First-principles data

Compound & Symmetry & Case & Functional & Result \\
\hline
In$_5$GaAs$_6$ & Pm, no. 6 & ε$_{biax}$ = -1.5% in the (010) plane & PET-OMAD-S (machine-learned potential) & energy relative to the unstrained cell 3.934 meV/atom; mean in-plane stress, positive in tension -1.550 GPa \\
MgSn$_2$O$_3$ & P3m1, no. 156 & - & DFT-PBE & energy of formation -1.42 eV per atom \\